Computed values

1. indium adatom on platinum (111), unreacted with the surface: r²SCAN+rVV10 (remark: this method missed its lab check; the program warned about an electronic state) adatom binding energy E_b, free-atom reference (positive = bound) 4.17 eV
2. single Sb atom adsorbed on monolayer 1T-HfS2, unreacted with the surface: rev-vdW-DF2 (remark: the same calculation in r2SCAN+rVV10 missed its lab check) adatom binding energy E_b, free-atom reference (positive = bound) 0.78 eV
3. single zinc adatom on the clean (001) face of tetragonal W2N isostructural with β-Mo2N, unreacted with the surface: RPBE (remark: the same calculation in r2SCAN+rVV10 missed its lab check; the surface is metastable, as it has a lower form) adatom binding energy E_b, free-atom reference (positive = bound) 1.08 eV
4. single In atom adsorbed on TiN(111) with a complete F overlayer at the bulk-continuation N sites, unreacted with the surface: PBEsol (remark: the same calculation in r2SCAN+rVV10 missed its lab check; an idealized termination) adatom binding energy E_b, free-atom reference (positive = bound) 0.92 eV